First-principles data

At the DD-PBE0 level, a substitutional nitrogen impurity (N_O) in amorphous InGaZnO4 prepared by melt quenching at 270 K/ps (substituting for O that had Zn neighbors at 1.89, 1.95 and 2.10 Å and one In at 2.17 Å, Fermi energy at the conduction band edge, with respect to ½N2 and ½O2) (remark: a learned potential made the glass; not checked against measurements, and a related check on crystals missed; a single hole may be bound too weakly; one site in one model) shows a charged-state formation energy (q = 0) of 4.59 eV.
At the HSE06 hybrid DFT level, the O_{C}–O_{C} complex in 3C-SiC in F-43m (most stable geometry for each charge state) (remark: the pair may not be bound; not checked against measurements) shows a relaxation volume of the defect with charge +4, electron chemical potential at the VBM of -0.7 Å³, a charge-state +4 relaxation volume, Fermi level pinned to the conduction band edge of -2.4 Å³, a lowest (most negative or least positive) strain derivative of the formation energy among defect orientations, (001) biaxial tension, charge state +4, Fermi level at the valence band maximum of -3 meV/%, a biaxial strain coefficient of the defect formation energy ((001) plane, tensile positive), highest value over all orientations, charge state +4, Fermi energy at the valence-band edge of 23 meV/%, a lowest slope of formation energy vs. tensile strain among defect orientations, uniaxial stress along [110], charge +4, Fermi level at the valence band maximum of -26 meV/% and a max. dE_f/dε over orientations (uniaxial stress ∥ [110], tensile ε > 0, q = +4, E_F = E_VBM) of 24 meV/%.